DFT results

Formula; Space group; Case; Functional; Remark; Result
Cs2KRhF6; Fm-3m; Ba substituting for K, 1 in 4; r2SCAN meta-GGA; -; "calculated widest gap near the Fermi level 1.773 eV; calculated gap between filled and empty levels 0.000 eV"
Pd6SiSb2(10-10) surface; P-62m; 18.1 Å thick; r²SCAN+SOC; -; work function 4.69 eV
RaSr2F6(100) surface; I4/mmm; 6.3 Å thick; HSE12; -; calculated smallest direct gap 7.277 eV
V3RuTe6; R-3; -; PBEsol+DMFT; not the ground state; calculated band gap 0.00 eV
ZrTi2N; Cmmm; -; HSE06 hybrid DFT; -; density of states within about 0.4 eV of the Fermi level 0.371 states/eV per atom
BaMg3(110) surface; Fm-3m; 5.5 Å thick; r²SCAN+SOC; doubtful; density of states within about 0.2 eV of the Fermi level 0.886 states/eV per atom
strontium selenite(100) surface; P2_1/m; 8.4 Å thick; HSE12; -; calculated band gap 5.67 eV
Sn5O6; P2_1/c; N dopant on an O site (NO) (site 3 of 3), 4.17% N-doped; rVV10; -; "net spin moment of the cell 0.991 μB; largest spin moment on one atom 0.260 μB"
Hf2In4Ga(100) surface; P4/mbm; 10.0 Å thick; DFT (PBEsol); -; density of states within about 0.2 eV of the Fermi level 0.807 states/eV per atom
Sr2CdSb2; Cmc21; -; DFT (PBEsol); -; calculated smallest direct gap 0.675 eV
La2Pd5P2; P4/mmm; neutral C at an interstitial site (C(i)), 36 atoms per supercell; rev-vdW-DF2; -; density of states within about 0.4 eV of the Fermi level 0.353 states/eV per atom
Ga2Al2NP3(11-20) surface; R3m; 3.7 Å thick; HSE06 hybrid DFT; -; calculated band gap 3.11 eV